compound, case, functional, remark, result
"Mo(110), with half a layer of O in threefold hollows (2×1)", "F atom (bonded to Mo, and to 2 Mo of the surface; one of 2 alike) of intact adsorbed MoF6, coverage 0.89 per nm²", r²SCAN ΔSCF on r²SCAN+rVV10 geometries, "not checked against measurements; partly dissociated, with a bond stretched by over 18%; at best metastable, as a reacted form is lower; a bond of the surface opens", "chemical shift of the fluorine 1s binding energy relative to fluorine bonded to molybdenum in MoF6 vapour, corrected by adding the work function of the adsorbate-free surface -3.44 eV; initial-state component of the F 1s binding energy shift with respect to F bound to Mo in gaseous MoF6, vacuum-referenced by adding the adsorbate-free surface's work function -0.88 eV; screening term in ΔEB(F 1s) relative to Mo-bound F in MoF6(g), with the adsorbate-free work function φ added to the Fermi-referenced EB -2.56 eV"
isolated slab with 8 metal-atom layers built from bulk antipolar Pbca Hf0.5Zr0.5O2 in the (210) orientation, "pristine surface, alternating planes of hafnium and zirconium, indexed using lattice parameters 10.0, 5.2 and 5.1 Å", r²SCAN on r²SCAN+rVV10 geometries, not checked against measurements, surface energy per unit area (mean of both faces) 1.72 J m-2; relative energy with the bulk monoclinic (P21/c) phase set to zero 533.1 meV per cation; energy of the parent bulk crystal relative to the bulk monoclinic (P21/c) phase 41.3 meV per cation; abs. face-to-face vacuum-level offset 0.11 eV
"pyrrole adsorbed on Ir(111), with a quarter layer of O in fcc hollows (2×2)", "coverage 0.98 per nm², intact", r²SCAN+rVV10, a bond of the surface opens, "min. d(C–Ir), adsorbate C to surface Ir 2.10 Å; min. d(N–Ir), adsorbate N to surface Ir 2.10 Å; min. d(C–O), adsorbate C to surface O 1.34 Å; largest Δr(C–N) upon adsorption 0.192 Å; largest change in carbon-carbon bond length on adsorption 0.163 Å; largest Δr(C–H) upon adsorption 0.028 Å"
"vacancy-compensated Ga-doped Pca2₁ Hf0.5Zr0.5O2, Ga on 6.25% of cation sites and vacancies on 1.56% of O sites", "ε = +2% (biaxial), (111) film, Hf15Zr15Ga2O63 SQS supercell, uniform P reversal, spacer and polar layers trading places", HSE06 on r²SCAN+rVV10 geometries, not checked against measurements; probably an upper bound, ferroelectric switching energy barrier 27.8 meV per formula unit